Calculated properties

intermetallic Ba$_{3}$Ag$_{2}$ (#148), Au substitutional on Ag, 1-in-12 replacement; r2SCAN meta-GGA; substitution energy E$_{sub}$ -1.11 eV
rock-salt ScSe (Fm-3m), (110) surface, 15.3 Å film; HISS; D(E) averaged from about 0.2 eV below to about 0.2 eV above E$_{F}$ 0.490 states/eV per atom
CsCl-type CaHg (Pm-3m); CHGNet 0.3.0 (machine-learned potential); volume per atom 27.9 Å3/atom
PtNiSb$_{4}$ (platinum nickel antimonide) (#10), (1 1 0) surface plane, 9.5 Å thin film; MACE-MPA-0 (machine-learned potential); surface energy γ 0.60 J/m²
LaMoO4 (C2/c), (010) surface, 5.7 Å film; GGA-PBEsol; ionization potential 3.58 eV
FeRh2Co (I-4m2), (100) surface, 5.5 Å film; BLYP (remark: doubtful: it includes the strain energy of another functional's geometry); surface energy γ 1.72 J/m²
BaRuO$_{3}$ (barium ruthenium oxide) (#186); SG4; theoretical E$_{gap}$ 0.00 eV
BaCaGa$_{2}$Si$_{2}$ (barium calcium gallium silicide) (#194), neutral Ca-site vacancy, 36-atom supercell, elemental reference states; rev-vdW-DF2 (remark: doubtful: it includes the strain energy of another functional's geometry); energy of formation 2.41 eV
intermetallic Ti$_{4}$MnAu$_{3}$ (#123); PBEsol+DMFT; largest long-lived d-shell local moment in the paramagnetic state 0.497 Bohr magnetons; largest instantaneous d-shell magnetic moment 1.814 Bohr magnetons
CdMgGe$_{2}$P$_{4}$ (#82), Ag substitutional on Cd, 1-in-5 replacement; MACE-MPA-0 (machine-learned potential); substitution energy E$_{sub}$ 0.37 eV
BaPd$_{2}$Sb$_{2}$ (barium palladium antimonide) (#129), (1 0 0) surface plane, 9.4 Å thin film; r2SCAN+SOC (remark: doubtful: it includes the strain energy of another functional's geometry); surface energy γ 0.66 J/m²
K2CuVS4 (Fddd), (100) surface, 4.0 Å film; HSE06 hybrid DFT (remark: doubtful: it includes the strain energy of another functional's geometry); surface energy γ 0.73 J/m²
YPdAl (Pnma), (001) surface, 3.8 Å film; PET-OMat-S (machine-learned potential); surface energy γ 1.15 J/m²
intermetallic La$_{2}$Au$_{3}$Ag (#69), In substitutional on Au (site 1 of 2), 1-in-18 replacement; SG4 (remark: doubtful: it includes the strain energy of another functional's geometry); substitution energy E$_{sub}$ -0.07 eV
Tl$_{4}$Cs$_{4}$Te$_{4}$SeS (#2); optB88-vdW (remark: doubtful: it includes the strain energy of another functional's geometry); E$_{form}$ -0.81 eV/atom
Co$_{2}$AlSi (cobalt aluminum silicide) (#225), neutral Si-on-Co antisite defect, 32-atom supercell, elemental reference states; r2SCAN+rVV10; energy of formation 3.05 eV
Ba$_{3}$GeO$_{5}$ (#215), Cs substitutional on Ba, 1-in-12 replacement; GGA-PBEsol (remark: doubtful: the moment doesn't fit the electron count, so bands are partly filled on this k-mesh); theoretical largest E$_{g}$ near the Fermi energy 2.467 eV; theoretical HOMO-LUMO energy gap ΔE$_{HL}$ 0.000 eV
intermetallic Co$_{5}$Cu$_{2}$ (#12); PBEsol+DMFT; largest long-lived d-shell local moment in the paramagnetic state 0.857 Bohr magnetons; largest instantaneous d-shell magnetic moment 1.615 Bohr magnetons; ratio of the quasiparticle effective mass to the band mass 2.296
intermetallic Au$_{3}$Cu$_{5}$ (#65), neutral Cu-on-Au antisite defect (next to 4 Au and 8 Cu), 32-atom supercell; GGA-PBEsol; D(E) averaged from about 0.4 eV below to about 0.4 eV above E$_{F}$ 0.282 states/eV per atom
In6AsSb5 (P4mm), Pb substituting for In (next to 2 In and 8 Sb), 1 in 12; HSE03; D(E) averaged from about 0.4 eV below to about 0.4 eV above E$_{F}$ 0.307 states/eV per atom
intermetallic Ag$_{8}$Al$_{3}$ (#12), neutral Al-site vacancy (next to 12 Ag), 33-atom supercell; r2SCAN meta-GGA; average outward breathing displacement of the defect's nearest neighbours -0.009 Å; maximum atomic displacement in the host lattice 0.056 Å
intermetallic Ba$_{2}$Cu$_{4}$Zn$_{5}$ (1 0 0) (#12), 15.3 Å thin film; r2SCAN+SOC (remark: doubtful: it includes the strain energy of another functional's geometry); surface energy γ 1.00 J/m²
Fe6CoNi3 (P4mm), Ag substituting for Fe (site 1 of 6), 16.7% Ag; r2SCAN meta-GGA; total magnetic moment per cell 18.61 Bohr magnetons; maximum local spin moment 3.088 Bohr magnetons
intermetallic TiAu$_{4}$ (#87); DFT-LDA; D(E) averaged from about 0.2 eV below to about 0.2 eV above E$_{F}$ 0.714 states/eV per atom
intermetallic Mg$_{4}$Bi$_{3}$ (#220); GGA-PBEsol; D(E) averaged from about 0.4 eV below to about 0.4 eV above E$_{F}$ 0.493 states/eV per atom
PtLa$_{4}$SeS$_{2}$ (#10), I substitutional on Se, 1-in-4 replacement; mBEEF; D(E) averaged from about 0.4 eV below to about 0.4 eV above E$_{F}$ 0.690 states/eV per atom
YHf$_{2}$N$_{3}$ (yttrium hafnium nitride) (#164); HSE06 hybrid DFT (remark: doubtful: it includes the strain energy of another functional's geometry); E$_{form}$ -1.82 eV/atom
intermetallic Mn$_{6}$FePt (#123); GGA-PBEsol (remark: doubtful: the cells may be in different spin or electronic states, so their differences needn't come from the stated change); a 3.580 Å; cell length c 7.064 Å
Heusler SnPd$_{2}$Hf (1 1 0), 9.2 Å thin film; r2SCAN+SOC (remark: doubtful: it includes the strain energy of another functional's geometry); surface energy γ 1.37 J/m²
intermetallic Nb$_{6}$MoSn (#200), neutral Nb-site vacancy, 32-atom supercell, elemental reference states; GGA-PBEsol; energy of formation 3.25 eV
β-Pt$_{2}$Si; GGA-PBEsol (remark: doubtful); D(E) averaged from about 0.4 eV below to about 0.4 eV above E$_{F}$ 0.230 states/eV per atom
Nb$_{2}$B$_{3}$ (niobium boride) (#63), (0 0 1) surface plane, 6.2 Å thin film; HSE12s (remark: doubtful: it includes the strain energy of another functional's geometry); surface energy γ 3.45 J/m²